GGA-PBEsol predicts that trigonal MoCrCaO6 in P312 has a volume per atom of 12.2 A^3/atom.
GGA-PBEsol gives monoclinic SnPb2Hg in Cm (under 1.5 GPa) an a of 6.002 Å, a unit-cell parameter b of 3.372 Å, a length of lattice vector c of 10.69 Å, a theoretical density of 11.40 g/cm³, an average nearest-neighbor distance of 3.164 Å and a smallest first-neighbour distance of lead of 3.173 Å.
GGA-PBE gives YPt2Si2 in I4/mmm a N(E) within ~0.2 eV of EF of 0.576 states/eV per atom.
GGA-PBEsol predicts that rhombohedral SrEu2P2O8 in R-3m has a net magnetic moment μ of 1.08 μB per atom.